Mg2Au4AgAl (R-3m, no. 166), (11-20)-oriented surface, t_film = 9.1 Å
functional: r2SCAN meta-GGA
mean distance to the closest neighbouring atom: 2.682 Å
slab thickness d between the centres of the outermost atoms: 7.135 Å
minimum distance between any two atoms: 2.566 Å

Sc5In2Al (I4/mmm, no. 139), (100)-oriented surface, t_film = 8.9 Å
functional: r2SCAN meta-GGA
mean distance to the closest neighbouring atom: 3.015 Å
slab thickness d between the centres of the outermost atoms: 6.864 Å
minimum distance between any two atoms: 2.937 Å

ZrCu2In, (110)-oriented film, ca. 9 Å thick, outermost copper exchanged for cobalt
functional: DFT (PBEsol)
mean distance to the closest neighbouring atom: 2.567 Å
thickness t measured between outermost atomic centres: 7.105 Å
minimum distance d_min from a substitution site to any atom in the rest of the slab: 2.425 Å

HfTi3Bi2P2 (P3m1, no. 156), (11-20)-oriented surface, t_film = 9.2 Å
functional: r2SCAN meta-GGA
mean distance to the closest neighbouring atom: 2.507 Å
slab thickness d between the centres of the outermost atoms: 8.249 Å
minimum distance between any two atoms: 2.342 Å

lacunar spinel V4GeSe8, (001)-oriented surface, t_film = 10.0 Å
functional: DFT (PBEsol)
mean distance to the closest neighbouring atom: 2.408 Å
slab thickness d between the centres of the outermost atoms: 7.900 Å
minimum distance between any two atoms: 2.348 Å

CaZn3Ge2 (C2/m), (110) surface, 7.8 Å film
functional: r2SCAN meta-GGA
mean distance to the closest neighbouring atom: 2.576 Å
slab thickness d between the centres of the outermost atoms: 6.888 Å
minimum distance between any two atoms: 2.390 Å

La3Rh2NiSn3 (P-62m, no. 189), (10-10)-oriented surface, t_film = 12.9 Å
functional: r2SCAN meta-GGA
mean distance to the closest neighbouring atom: 2.819 Å
slab thickness d between the centres of the outermost atoms: 11.60 Å
minimum distance between any two atoms: 2.695 Å

Pd3Ni7 (C2/m, no. 12), (100)-oriented surface, t_film = 12.7 Å
functional: DFT (PBEsol)
mean distance to the closest neighbouring atom: 2.486 Å
slab thickness d between the centres of the outermost atoms: 11.43 Å
minimum distance between any two atoms: 2.423 Å

FeCo4Ga5 (P4/mmm, no. 123), (101)-oriented surface, t_film = 11.1 Å
functional: DFT (PBEsol)
mean distance to the closest neighbouring atom: 2.413 Å
slab thickness d between the centres of the outermost atoms: 10.51 Å
minimum distance between any two atoms: 2.348 Å

CaGeO3 perovskite (Pnma, no. 62), (001)-oriented surface, t_film = 7.9 Å
functional: DFT (PBEsol)
mean distance to the closest neighbouring atom: 1.942 Å
slab thickness d between the centres of the outermost atoms: 7.188 Å
minimum distance between any two atoms: 1.760 Å

MgS2 (R-3m, no. 166), (11-20)-oriented surface, t_film = 9.8 Å
functional: r2SCAN meta-GGA
mean distance to the closest neighbouring atom: 2.227 Å
slab thickness d between the centres of the outermost atoms: 7.938 Å
minimum distance between any two atoms: 2.070 Å

SrNiCu2 (R3m), (11-20) surface, 4.1 Å film
functional: r2SCAN meta-GGA
mean distance to the closest neighbouring atom: 2.447 Å
slab thickness d between the centres of the outermost atoms: 2.147 Å
minimum distance between any two atoms: 2.295 Å